trigonal Pb$_{2}$SnHf$_{3}$O$_{9}$ (space group No. 164) / PBE (remark: doubtful: it includes the strain energy of another functional's geometry) / energy of formation -2.53 eV/atom
orthorhombic MnFe$_{3}$Ge$_{8}$ (space group No. 21), uniaxial strain ε = -2% along [010] / PET-OMat-S (machine-learned potential) / volume 14.4 Å³/atom
rhombohedral LiBiSe$_{2}$ (space group No. 166) / r2SCAN / density 6.414 g/cm³ / mean distance to the nearest neighbour 2.867 Å / lattice constant a 4.114 Å / lattice constant c 19.81 Å / mean distance from the Li site to its 6 nearest neighbours 2.841 Å
Rb3K3Ag2O2 (space group Pmmm) / PBE / volume 33.9 Å³/atom
tetragonal NiPd$_{2}$Zn (space group No. 123), in the unit cell of NiCu$_{2}$Zn / AM05 / net moment 0.12 μB/atom
rhombohedral KYF$_{4}$ (space group No. 166) / PBE / computed band gap 7.13 eV
zinc-blende AlAs (space group F-43m), +4.5% uniaxial strain along [001] / PBE+D3(BJ) / static permittivity 11.5; vs experiment: unstrained AlAs (zincblende, F-43m): static permittivity = 10.1 (300 K)
trigonal Mo₃ReS₆Se₂ (space group P3m1), +3% shear strain between [1-100] and [11-20] / LDA / density of states within about 0.4 eV of the Fermi level 0.243 states/eV per atom
O1-NiO2 (space group P-3m1) / LDA / volume 9.2 Å³/atom
cubic CoAg (space group No. 221) / SCAN (remark: doubtful: it includes the strain energy of another functional's geometry) / energy of formation 0.56 eV/atom
orthorhombic Ta$_{2}$Mo$_{3}$Co$_{3}$ (space group No. 38), at 9 gigapascals / PBE / density of states within about 0.2 eV of the Fermi level 1.210 states/eV per atom
trigonal ordered In$_{0.5}$Sc$_{0.5}$N (space group No. 156), in the unit cell of InGaN$_{2}$ / PET-OMAD-S (machine-learned potential) / shear modulus (Hill average) 33.36 GPa / Young's modulus (Hill average) 95.00 GPa / elastic constant C11 270.5 GPa / elastic constant C12 190.1 GPa / elastic constant C13 173.0 GPa / elastic constant C33 258.5 GPa
CsCl-type PdIn / LAK / volume 18.8 Å³/atom
orthorhombic Sn₂AsBr (space group Pmn2₁), +2% biaxial strain in the (010) plane / rev-vdW-DF2 / volume 30.1 Å³/atom
orthorhombic PdNi (space group No. 59) / EAM (force field) / shear modulus (Hill average) 43.72 GPa / Young's modulus (Hill average) 120.1 GPa / Poisson's ratio (Hill average) 0.373 / longitudinal speed of sound in a polycrystal 4.551 km/s / transverse speed of sound in a polycrystal 2.047 km/s / elastic Debye temperature 291.3 K
rhombohedral ZnGeN$_{2}$ (space group No. 160), in the unit cell of ZnSiN$_{2}$ / AM05 / lowest optical phonon at the zone centre (negative if imaginary) 105.0 cm⁻¹